DFT results

- iron rhenium germanide Fe₉ReGe₈ (P6̄2m), pair in the far arrangement: r2SCAN lattice parameter along the a axis 8.579 Å, unit-cell parameter c 8.364 Å, minimum distance between the two rhenium atoms 4.182 Å
- La-Pt-Cu-In compound La₃Pt₂CuIn₃ (P6̄2m): r2SCAN lattice parameter along the a axis 7.739 Å, unit-cell parameter c 4.128 Å, crystallographic density D_x 9.422 g/cm³, mean nearest-neighbour distance 2.935 Å, mean nearest-neighbour (NN) distance of copper for a coordination number of 6 2.769 Å
- silver oxide Ag₃O₄, (010)-oriented film, thickness t ≈ 9 Å: PBEsol lattice parameter along the a axis 3.614 Å, unit-cell edge length b 5.634 Å, mean nearest-neighbour distance 2.001 Å, vertical height h between the lowest and highest atoms 7.815 Å
- magnesium iridium cadmium silicide Mg₃Ir₂CdSi₂ (Cm): r2SCAN lattice parameter along the a axis 7.219 Å, unit-cell edge length b 4.176 Å, unit-cell parameter c 8.896 Å, crystallographic density D_x 7.750 g/cm³, mean nearest-neighbour distance 2.601 Å, mean nearest-neighbour (NN) distance of cadmium for a coordination number of 11 2.891 Å